First-principles data

HSE06 gives Nb on C's site in C (Fd-3m) (charge 0, spin 1/2, about D2d symmetry, nucleus: C with 3 C at 1.49 to 1.50 Å and 1 Nb at 1.89 Å, 1.89 Å from the atom with the most spin, mean of 4 alike) an isotropic HFCC for ¹³C of -12.6 MHz, a ¹³C anisotropic hyperfine parameter b (A∥ = a + 2b) of -0.65 MHz, a ∫(ρ↑ − ρ↓) dV over the atom's Voronoi cell of 0.022 electrons, a s contribution to the site's PAW-sphere spin magnetisation of -0.002 electrons and a p-projected spin magnetization within the atom's PAW sphere of -0.012 electrons.
PBEsol on HSE06 geometries gives the Au_Si defect in 4H-carborundum (P6_3mc, hexagonal) (4H polytype, charge +1, spin 1, on the hexagonal site of Si, about Cs symmetry, nucleus: C with 3 Si at 1.87 to 1.90 Å and 1 Au at 2.09 Å, 3.45 Å from the atom with the most spin, mean of 2 alike) (remark: the ground state is unsure) an isotropic HFCC for ¹³C of 3.80 MHz, a ¹³C anisotropic hyperfine parameter b (A∥ = a + 2b) of 5.46 MHz and a ∫(ρ↑ − ρ↓) dV over the atom's Voronoi cell of 0.146 electrons.